First-principles data

Compound  Space group  Method  Result
monoclinic RbAuPSeS₂  C2/m, monoclinic  r2SCAN+rVV10  average QTAIM atomic volume of Rb 26.7 Å^3; average QTAIM atomic volume of Au 27.6 Å^3; average QTAIM atomic volume of P 12.6 Å^3; average QTAIM atomic volume of Se 34.8 Å^3; average QTAIM atomic volume of S 26.5 Å^3
monoclinic Ba₂ZnF₆  P2₁/c, monoclinic  r²SCAN  average QTAIM atomic volume of Ba 24.0 Å^3; average QTAIM atomic volume of Zn 8.4 Å^3; average QTAIM atomic volume of F 15.9 Å^3
LiMgPtGe  F-43m  r²SCAN  average QTAIM atomic volume of Li 3.3 Å^3; average QTAIM atomic volume of Mg 5.7 Å^3; average QTAIM atomic volume of Pt 29.7 Å^3; average QTAIM atomic volume of Ge 20.8 Å^3
rhombohedral Sc₂Ni₃Ru  R3̄m, rhombohedral  r²SCAN  average QTAIM atomic volume of Sc 10.7 Å^3; average QTAIM atomic volume of Ni 14.4 Å^3; average QTAIM atomic volume of Ru 19.7 Å^3
tetragonal Zr₂AuAl₂  P4/mbm, tetragonal  r²SCAN  average QTAIM atomic volume of Zr 16.6 Å^3; average QTAIM atomic volume of Au 32.0 Å^3; average QTAIM atomic volume of Al 14.4 Å^3
hexagonal Sr₅Mg₁₈Si₁₃  P6̄2m, hexagonal  r²SCAN  average QTAIM atomic volume of Sr 20.2 Å^3; average QTAIM atomic volume of Mg 7.1 Å^3; average QTAIM atomic volume of Si 42.8 Å^3
orthorhombic PuPtHg  Cmcm, orthorhombic  r²SCAN  average QTAIM atomic volume of Pu 20.8 Å^3; average QTAIM atomic volume of Pt 23.0 Å^3; average QTAIM atomic volume of Hg 25.5 Å^3
trigonal LaCuSe₂  P3m1, trigonal  r2SCAN+rVV10  average QTAIM atomic volume of La 21.4 Å^3; average QTAIM atomic volume of Cu 15.7 Å^3; average QTAIM atomic volume of Se 31.8 Å^3
TaCoAu  Cmcm  r²SCAN  average QTAIM atomic volume of Ta 13.9 Å^3; average QTAIM atomic volume of Co 12.6 Å^3; average QTAIM atomic volume of Au 19.3 Å^3
tetragonal MnTiTaO₆  P4₂nm, tetragonal  r2SCAN+U  average QTAIM atomic volume of Mn 7.7 Å^3; average QTAIM atomic volume of Ti 6.9 Å^3; average QTAIM atomic volume of Ta 9.0 Å^3; average QTAIM atomic volume of O 12.5 Å^3
orthorhombic Ag₄In  Fdd2, orthorhombic  r²SCAN  average QTAIM atomic volume of Ag 18.2 Å^3; average QTAIM atomic volume of In 18.6 Å^3
Ba3(CO3)Cl4  Pnma  r²SCAN  average QTAIM atomic volume of Ba 25.4 Å^3; average QTAIM atomic volume of C 3.3 Å^3; average QTAIM atomic volume of O 14.5 Å^3; average QTAIM atomic volume of Cl 31.9 Å^3